Computed values

Formula	Space group	Case	Theory	Remark	Result
hydroxylated monoclinic ZrO2(-111) with 4.5 bridging OH nm⁻²	-	HfCl4 adsorbed on a full inhibitor layer of acetylacetone (enol) (bound by Hacac + OH* → C5H7O2* + H2O; 3.0 per nm²), less one molecule per cell,, supercell area of 1.33 nm²	rev-vdW-DF2//r²SCAN+rVV10	not checked against measurements; the reference layer relaxed to a lower form	molecular adsorption energy (negative if bound) -1.65 eV
anatase TiO2 with 2 Er for Ti and 1 O vacancy in 16 formula units	-	lowest arrangement found, stress-free, space group Pm, the ideal anatase cell's axes a ≤ b, single domain at 0 K and fixed strain	LDA	the same calculation in r2SCAN+rVV10 missed its lab check; the anatase cell is probably only metastable; a very soft mode makes the permittivity uncertain along one axis; functionals disagree on whether it's polar; the cell is polar, so this may be a frozen ferroelectric's response	mean static permittivity 71.2; static permittivity along a 139; static permittivity along b 52.2; static permittivity along c 22.5
SiCl4 adsorbed on hydroxylated bixbyite Y2O3(111) with 3.1 × 10¹⁴ bridging OH per cm²	-	coverage 0.52 per nm², reacted: split into SiCl3 (on O and Y) and Cl (on Y), 1 Si-Cl bond opened	RPBE-D3//r²SCAN+rVV10	not checked against measurements; other products may be lower	reactive adsorption energy from the gas (negative if exothermic) -3.32 eV
reaction of adsorbed RuCl2(CO)3 with adsorbed H to form adsorbed RuCl(CO)3 and adsorbed HCl on the (110) surface of CsCl-structured RuSi terminated by both Ru and Si	-	-	rev-vdW-DF2	this method missed its lab check	activation barrier from the separately adsorbed reactants 1.00 eV
CF adsorbate on dimerized Si0.5Ge0.5(100), 2×1 reconstruction, every dimer atom carrying exactly one H	-	coverage 0.82 per nm², reacted: CHF (with H from the surface, on Ge and Si)	r²SCAN+rVV10	one random arrangement of the alloy	nonlocal dispersion term of the adsorption energy -0.13 eV
gas-phase dissociative electron attachment e⁻ + ZnMe(NSi2H6) → ZnMe⁻ + NSi2H6	-	-	B2GP-PLYP-D3(BJ)//ωB97X-D3(BJ)	not checked against measurements	thermochemical threshold energy at 0 K 3.40 eV
dissociation of an isolated SiO(OH) molecule into Si(OH) and O⁻ upon capture of a free electron	-	-	ωB97M-V//ωB97X-D3(BJ)	not checked against measurements	thermochemical threshold energy at 0 K 4.16 eV
InAs (110) surface, no adsorbates	-	etch step HBr(g) → Br (on 1 In) + H (on 1 As) (HBr splitting its H-Br bond, starting over In and As), cell area 1.57 nm²	r²SCAN+rVV10	not checked against measurements	activation barrier (from the adsorbed state) 0.18 eV; transition-state energy (relative to the separated reactants) -0.21 eV; reverse barrier 1.22 eV; overall barrier (largest rise from any state to a later one) 0.18 eV
hexagonal Zr5Al4	No. 193	r2SCAN-optimized geometry	r²SCAN + SOC	-	ballistic conductance per area (across the (0001) plane) 0.493 ×10¹⁵ S/m²; ballistic conductance per area (across the (10-10) plane) 0.276 ×10¹⁵ S/m²; ballistic conductance per area (across the (11-20) plane) 0.274 ×10¹⁵ S/m²; ballistic conductance per area (across the (10-11) plane) 0.455 ×10¹⁵ S/m²
amorphous InGaZnO4 generated with a cooling rate of 270 K/ps	-	In atom (bonded to 6 O; 3.73 Å from the defect) at an O vacancy holding one H (charge +1; as H on metal; the missing O was bonded to 2 In and 2 Ga; nearest metals Ga at 1.9 Å, In at 2.2 Å, Ga at 2.6 Å, In at 2.8 Å and In at 3.5 Å)	r²SCAN	not checked against measurements; a learned potential made the glass; without the cell's charged background, about 0.2 eV higher per unit of positive charge; with the core hole its sign may differ	initial-state In 1s binding-energy shift (relative to its element's mean in the defect-free film) -0.22 eV; initial-state In 1s binding-energy shift (relative to the same atom without the defect) -0.03 eV
the reaction CNC(CH2)NC* → CH2CNC* + CN* on Ru(0001) precovered with 9.8 O per nm²	-	1.02 nm² cell	harmonic transition-state theory on rev-vdW-DF2	this method missed its lab check on clean surfaces' barriers	log10 of the forward rate constant in s⁻¹ (200 °C) 1.3; log10 of the forward rate constant in s⁻¹ (300 °C) 3.3; log10 of the forward rate constant in s⁻¹ (400 °C) 4.7; log10 of the backward rate constant in s⁻¹ (300 °C, per site at unit coverages) 13.1
Mn-doped polar orthorhombic ZrO2 (Pca2₁) with Mn on 3.12% of cation sites and charge-compensating vacancies on 1.56% of O sites	-	stress-free, Zr31MnO63 SQS supercell, one configuration	r²SCAN+rVV10	-	effective coordination number of Mn 5.6; mean bond length of Mn 2.162 Å; effective coordination number of Zr 6.7; mean bond length of Zr 2.143 Å; effective coordination number of O 3.4; mean bond length of O 2.142 Å
pseudomorphic cobalt on ruthenium (0001)	-	-	RPBE	the same calculation in r2SCAN+rVV10 missed its lab check on wetting	energy per atom to add monolayer 1 from the unstrained bulk metal (negative if it wets) 0.06 eV; energy per atom to add monolayer 2 from the unstrained bulk metal 0.09 eV; energy per atom to add monolayer 3 from the unstrained bulk metal 0.19 eV; change in surface energy from the first monolayer, against the bulk metal 0.15 J/m²; binding energy per atom of the first monolayer against free atoms (positive if bound) 4.29 eV; energy per atom to bury the first monolayer under the substrate's top layer 0.30 eV
body-centered cubic niobium	-	hydrogen diffusing interstitially, path: the lowest for long-range travel	PBEsol	an unconfirmed saddle	migration barrier 0.14 eV
defect complex V_O + 2 H near the heterointerface of an amorphous HfO2 film on amorphous In3GaZn2O8	-	0.5 Å into the a-In3GaZn2O8 from interface 2	r²SCAN	one site in one model; the defect moves or rebonds away from this site; a lower structure may be missing; the passivant doesn't stay bonded at the defect; its depth differs with its charge; not checked against measurements	binding energy (positive if bound) relative to 2 free H atoms (Fermi level at the VBM of amorphous In3GaZn2O8) 7.18 eV; binding energy (positive if bound) relative to 2 free H atoms (Fermi level at mid-gap of amorphous In3GaZn2O8) 6.00 eV; binding energy (positive if bound) relative to 2 free H atoms (Fermi level at the CBM of amorphous In3GaZn2O8) 4.82 eV
amorphous HfF4	-	ligand transfer F* + AlCl(CH3)2 → Cl* + AlF(CH3)2, which hands Cl to a top Hf atom (originally bonded to 6 F), 1.39 nm² cell	r²SCAN+rVV10	one site of one small amorphous model	Bader charge of the reacting F atom at the transition state -0.71 e; Bader charge of the reacting Hf atom at the transition state 2.83 e; Bader charge of the reacting Al atom at the transition state 2.39 e; Bader charge of the reacting Cl atom at the transition state -0.62 e
wurtzite AlN with 2.08% Zn on the cation sublattice and 2.08% O on the anion sublattice	-	zero stress, one Al47ZnN47O SQS supercell, coherent switching path through the planar layered-hexagonal structure	PBEsol	not checked against measurements	switching barrier 194.7 meV per formula unit; energy of the reversed state relative to the start, with the dopants left in place 0.0 meV per formula unit
F-43m InP host with cadmium incorporated at 3.7% of the indium lattice positions (7.3×10²⁰ cm⁻³)	-	non-SOC calculation, ordered array of charge-neutral dopants, undoped r2SCAN+rVV10 cell parameters	r²SCAN	not checked against measurements	shift of the valence band edge on doping (aligned at the host's cores) 0.098 eV; spectral weight kept by the valence band edge 94 %; share of the valence band edge on Cd 3.1 %; shift of the conduction band edge on doping (aligned at the host's cores) 0.062 eV; spectral weight kept by the conduction band edge 98 %; share of the conduction band edge on Cd 0.6 %
otherwise H-covered Si(001)-2×1	-	band of the Ge-Si stretch of SiH3 bonded to Ge (one mode per cell) at the reacting site after the step SiH3CH3(g) → SiH3* + CH3* (at neighbouring atoms of two dimers in one row (bare Ge and bare Ge)), 2.4 nm² cell	PBEsol	the product may have lower forms	harmonic wavenumber 341 cm-1
hydroxylated α-Al2O3(0001) with a bridging OH density of 15.3 nm⁻²	-	band of the bend of OH bonded to two Al (the 2nd highest in wavenumber of 3 such; one mode per cell) at the reacting site before the step O-H* + MoF6 → O-MoF5* + HF, simulation cell of 1.4 nm²	PBEsol	not checked against measurements; less sure, as it couples to atoms that were held	infrared intensity (per cell, field normal to the surface) 0.0 km/mol
monoclinic gallium oxide	-	lithium–lithium defect pair (Li_{Ga}–Li_{Ga}), ground-state structure at each charge state q	DD-r²SCAN	not checked against measurements	relaxation volume (charge -1, Fermi level at the valence band top) 6.2 Å³; relaxation volume (charge -1, Fermi level at the conduction band bottom) -1.0 Å³
isolated neutral I–Hg diatomic system	-	lowest-energy state found, with respect to the isolated atoms	scalar-relativistic MP2	not checked against measurements	interaction energy (1.6 Å apart) 28.03 eV; interaction energy (1.8 Å apart) 11.84 eV; interaction energy (2 Å apart) 4.541 eV; interaction energy (2.2 Å apart) 1.335 eV; interaction energy (2.4 Å apart) 0.052 eV; interaction energy (2.6 Å apart) -0.341 eV
the gas-phase dissociation AlMe2(iBu)⁺ → AlMe2⁺ + iBu	-	-	ωB97M-V//ωB97X-D3(BJ)	not checked against measurements	dissociation energy at 0 K 1.25 eV
the aqueous cleavage of the Si-Si bond of SiH2F-SiH3 (a cluster model of silicon) by HF	-	3 further explicit waters, etchant at 1 mol/L, associative path	LC-ωPBE-D3(BJ)/SMD//B3LYP-D4	this method missed its lab check	Gibbs energy barrier at 25 °C (largest rise from the reactants or any minimum reached first) 98.2 kJ/mol; log10 of the Eyring rate per bond in s⁻¹ (25 °C, 1 mol/L of etchant) -4.4